Simulation summary

At the PBEsol ΔSCF on HSE06+D3(BJ) geometries level, a Si atom (bonded to 4 O at 1.58 to 1.76 Å; 2.3 Å from the defect's centre; 2.9 Å into the amorphous SiO2 from the interface) at an O vacancy (charge +2; 2.7 Å into the amorphous SiO2 from the interface) in a stack of amorphous SiO₂ on single-layer MoS₂ (remark: atoms' shifts narrowly missed their lab check; one small model of the interface; atoms move off their sites; not converged with the cell's size; the frozen core made Si's shifts 12% too large in test molecules) shows a change in the same atom's Si 2p binding energy on introducing the defect of 1.22 eV, an initial-state component of the Si 2p CLS vs. the same atom in the defect-free cell of 1.96 eV and a ΔEB^final(Si 2p), screening term only, vs. the same atom without the defect of -0.74 eV.
According to PBEsol ΔSCF on HSE06 geometries, a Si atom (bonded to 3 O at 1.60 to 1.66 Å and 1 C at 2.03 Å; 1.2 Å from the defect's centre; 1.1 Å into the amorphous SiO2 from the interface at the C face (000-1) of 4H-SiC) at an O vacancy (charge 0; 0.7 Å into the amorphous SiO2 from the interface at the C face (000-1) of 4H-SiC) in a stack of SiO₂ on the {0001} faces of 4H-SiC (remark: atoms' shifts narrowly missed their lab check; one small model of the interface; the frozen core made Si's shifts 12% too large in test molecules; includes this model's interface dipole) has a ΔBE(Si 2p) vs. the interior average of defect-free 4H-SiC of 1.84 eV, an initial-state component of the Si 2p binding-energy shift, referenced to the average peak position inside pristine 4H-SiC of 1.14 eV and a final-state term of ΔBE(Si 2p) vs. avg. BE inside defect-free 4H-SiC of 0.70 eV.
At the HSE06 ΔSCF level, a Si atom (bonded to 2 O at 1.62 to 1.63 Å and 2 Ge at 2.36 Å; bonded to the added O; 0.4 Å into the Si0.75Ge0.25 from the Si0.75Ge0.25/SiO2 interface at the channel's lower face) at a Si dangling bond (backed by two Ge and one O) with added OH (charge 0; 0.4 Å into the amorphous SiO2 from the Si0.75Ge0.25/SiO2 interface at the channel's lower face) in a stack of HfO₂/SiO₂/Si₀.₇₅Ge₀.₂₅(001) (channel strained to Si) (remark: atoms' shifts narrowly missed their lab check; one small model of the interface; the alloy is an ordered stand-in; the frozen core made Si's shifts 12% too large in test molecules) shows a ΔEB(Si 2p) with respect to the mean EB inside the Si₀.₇₅Ge₀.₂₅ without the defect of 1.55 eV.
According to PBEsol ΔSCF on HSE06 geometries, a Si atom (bonded to 3 O at 1.58 to 1.69 Å and 1 F at 1.61 Å; bonded to the added F; 0.3 Å into the amorphous SiO2 from the interface) at an O vacancy with added H and F (charge +2; 0.3 Å into the amorphous InGaZnO4 from the interface) in a stack of a-SiO₂ on a-InGaZnO₄ (remark: atoms' shifts narrowly missed their lab check; one small model of the interface; includes a wider rearrangement of the stack; the frozen core made Si's shifts 12% too large in test molecules) has a change in the same atom's Si 2p binding energy on introducing the defect of 1.39 eV, an initial-state component of the Si 2p CLS vs. the same atom in the defect-free cell of 1.15 eV and a ΔEB^final(Si 2p), screening term only, vs. the same atom without the defect of 0.24 eV.